First-principles data

1. SbOF3 (Cmcm): r²SCAN+rVV10 hole mass (along c) 0.84 m_e, hole mass (along b) 3.9 m_e
2. CuPS₄ (C2/c, monoclinic): r²SCAN+rVV10 hole mass (at 8° from c) 1.8 m_e, hole mass (along b) 2.8 m_e, hole mass (at 8° from the normal to the bc plane) 9.1 m_e
3. margarosanite (Ca₂PbSi₃O₉): r2SCAN hole mass (at 6° from [1−10]) 2.7 m_e, hole mass (at 18° from c) 14 m_e, hole mass (at 20° from [11−1]) 16 m_e
4. defect chalcopyrite HgAl₂S₄: r2SCAN hole mass (in the ab plane) 2.3 m_e, hole mass (along c) 2.4 m_e